DFT results

The (100) face of Ag<sub>5</sub>CaMg (space group I-4m2) (d<sub>slab</sub> = 10.6 Å) was studied in r2SCAN, where its surface energy equals 1.02 J/m².
Within HISS, the (110) face of BeO (space group F-43m) (d<sub>slab</sub> = 10.8 Å) (remark: doubtful: it includes the strain energy of another functional's geometry) is found to have a surface energy of 1.62 J/m².
The (100) face of AlCu<sub>2</sub>Se<sub>2</sub>Te (space group Cmc2<sub>1</sub>) (d<sub>slab</sub> = 17.7 Å) was studied in PET-MAD-S 1.6 (machine-learned potential), where its surface energy equals 0.35 J/m².
The (10-10) surface of CrRh2 (space group P63/mmc) (6.9 Å film) was studied in GAM (remark: doubtful: it includes the strain energy of another functional's geometry), where its surface energy equals 2.19 J/m².
Within BEEF-vdW, the (10-10) face of Ni<sub>2</sub>W (space group P6/mmm) (d<sub>slab</sub> = 3.5 Å) is found to have a surface energy of 2.70 J/m².
The (101) face of Sb<sub>2</sub>Ti<sub>5</sub>Zn (space group I4/mcm) (d<sub>slab</sub> = 9.2 Å) was studied in LDA (remark: doubtful: it includes the strain energy of another functional's geometry), where its surface energy equals 1.95 J/m².
Within mBEEF, the (100) surface of WNi3 (space group I4/mmm) (8.9 Å film) (remark: doubtful: it includes the strain energy of another functional's geometry) is found to have a surface energy of 2.85 J/m².
Within PET-MAD-S 1.6 (machine-learned potential), the (110) face of AgPdSr<sub>2</sub> (space group Fm-3m) (d<sub>slab</sub> = 5.3 Å) is found to have a surface energy of 0.53 J/m².
The (100) face of CuLaPdSn<sub>2</sub> (space group P2<sub>1</sub>/m) (d<sub>slab</sub> = 9.1 Å) was studied in r2SCAN+SOC (remark: doubtful: it includes the strain energy of another functional's geometry), where its surface energy equals 1.04 J/m².
Within r2SCAN, the (100) face of LaMg<sub>2</sub>Zn<sub>4</sub> (space group I4/mmm) (d<sub>slab</sub> = 6.9 Å) is found to have a surface energy of 1.13 J/m².
Within LDA, the (100) face of NiP<sub>2</sub>Y (space group I-4m2) (d<sub>slab</sub> = 5.7 Å) (remark: doubtful: it includes the strain energy of another functional's geometry) is found to have a surface energy of 1.87 J/m².
Within r2SCAN, the (010) face of Ge<sub>2</sub>PtTi (space group Pmc2<sub>1</sub>) (d<sub>slab</sub> = 12.9 Å) is found to have a surface energy of 1.41 J/m².